Computed values

formula	space group	system	method	volume per atom [Å³/atom]
rhombohedral ordered Cd0.4Zn0.6Se0.6Te0.4	R3m	biaxially strained by +1% in the (11-20) plane	HISS+SOC	27.6
rhombohedral ordered HgSe0.8Te0.2	R3m	-	GGA-PBEsol	29.9
Hf2TiN	Cmmm	-	GGA-PBEsol	16.1
Au2In3Sb	R3m	-	PET-OMAD-S (machine-learned potential)	23.9